Computed values

## ordered Cd₀.₅Mg₀.₅S₀.₅Te₀.₅ (R3m, No. 160)
TPSS results
mean atomic volume: 29.3 Å3/atom

## LaNi2PbSi (I4mm)
DFT (PBE) results
mean atomic volume: 19.5 Å3/atom